First-principles data

Within transition-state theory on PBEsol with r2SCAN+rVV10's prefactor, a single Ti adatom on Al(111) (remark: the same calculation in r2SCAN+rVV10 missed its lab check on barriers; only a scale, as the barrier is under 3 kT) is found to have a Γ_hop per path in the easiest direction at 400 °C of 2.7e+11 s⁻¹.

fluorine substituting for oxygen in amorphous Ga2O3 (at an O site originally bonded to Ga at 1.85 Å, Ga at 1.85 Å, Ga at 1.96 Å, Fermi level at the conduction band minimum, against ½F2 and ½O2) was studied in r2SCAN meta-GGA (remark: a learned potential made the glass; not checked against measurements; one site in one model; the ion has left its site, so it's more like an interstitial near a neutral vacancy), where its formation energy in charge state -1 equals -0.25 eV.